{"compound": "Au5SiSb", "space_group": "P4/mmm", "system": "neutral Sb vacancy, 28-atom cell, from the pure elements", "method": "HSE06", "remark": "doubtful: it includes the strain energy of another functional's geometry", "E_form [eV]": 0.58}
{"compound": "GaZnNO", "space_group": "Pmc21, no. 26", "system": "(010)-oriented surface, 5.6 Å slab", "method": "r²SCAN", "surface energy σ [J m-2]": 1.40}
{"compound": "Rh4CoAl5 intermetallic", "space_group": "P4/mmm, no. 123", "system": "(101)-oriented surface, 11.6 Å slab", "method": "r2SCAN+rVV10", "surface energy σ [J m-2]": 3.12}
{"compound": "palladium thallium fluoride (PdTl2F6)", "space_group": "P-3m1, no. 164", "method": "LDA", "calculated band-gap energy [eV]": 1.32}